Relaxed structures from a DFT study of the gas-phase protolysis SiH(N(CH3)2)(OH)2 + H2O → Si(N(CH3)2)(OH)3 + H2

They can include metastable forms and fragments. Learned potentials proposed many of the starting structures.

The reactants' complex (2 C, 11 H, 1 N, 3 O and 1 Si atoms, singlet), relaxed in ωB97X-D3(BJ):
18
pbc="F F F"
C -0.127 -2.492 0.446
H -0.994 -2.976 -0.042
H 0.78 -2.795 -0.098
H -0.055 -2.891 1.475
N -0.25 -1.048 0.455
C -1.44 -0.554 1.126
H -1.451 -0.857 2.19
H -1.473 0.545 1.087
H -2.365 -0.935 0.655
Si 0.648 -0.02 -0.558
H 1.74 -0.847 -1.123
O 1.28 1.26 0.316
H 1.662 1.026 1.167
O -0.235 0.704 -1.72
H -0.148 1.671 -1.805
O 0.425 3.407 -1.267
H 0.884 2.941 -0.544
H 1.119 3.861 -1.759
